{"compound": "Pt5PdZn4", "space_group": "P4/mmm", "method": "DFT-PBEsol", "DOS within ~0.2 eV of E_F [states/eV per atom]": 0.437}